When Ti_Ga-substituted α-Ga2O3 (R-3c) at an Ti fraction of 1.56% on the Ga site, 6.5×10²⁰ cm⁻³ (neutral-dopant supercell, cell held at the pristine r2SCAN lattice, point symmetry 1 at the site, spin-orbit coupling omitted) is calculated with TASK on r2SCAN geometries (remark: not checked against measurements; another form is close in energy, and other methods may prefer it), the mean energy of the third-lowest majority-spin Ti d level in the conduction band above the valence band edge is 7.45 eV, the bottom of the third-lowest majority-spin Ti d level in the conduction band (above the valence band edge) is 7.41 eV, the top of the third-lowest majority-spin Ti d level in the conduction band (above the valence band edge) is 7.48 eV, the occupation of the third-lowest majority-spin Ti d level in the CB is 0.0 % and the share on Ti of the third-lowest majority-spin Ti d level in the conduction band is 52 %.